optB86b-vdW predicts that a sheet of WS2 has an ionization potential (IP) of 5.9 eV.

DFT (PBE) predicts that Mn6PtNi5 in P2/m (-3.6% biaxial strain in the (010) plane, other dimensions held) has a total magnetic moment per atom of 2.1 μB/atom.

DFT (PBE) gives La2HgPbSi2 in Imm2 (+1.5% uniaxial strain along [100], other dimensions held) a density of electronic states g(E) within roughly 0.2 eV on either side of the Fermi level of 0.373 states/eV per atom.

MACE-MPA-0+D3(BJ) (machine-learned potential) gives CaMgCd2Cl8 in P2/m (+1.12% shear strain between [010] and [100]) a strain energy E_s of 0.162 meV/atom and a shear stress σ_s of 0.190 GPa.

DFT (PBE) gives Ge3Hf3N8 in C2 a conduction-band effective mass of 0.63 m0.

r2SCAN meta-GGA gives ZnFeGaO4 in Imma a largest single-site spin moment (m_max) of 4.150 μB.

MACE-MPA-0 (machine-learned potential) predicts that CaZrNi6Si4 in P6/mmm has a softest optical mode frequency at q = 0 (negative if unstable) of 69.39 1/cm.

DFT (PBE) predicts that SnTiO4 in I4_1md (on the lattice of GeTiO4) (remark: without LO-TO splitting) has a highest-frequency Γ mode without LO–TO splitting of 890 1/cm.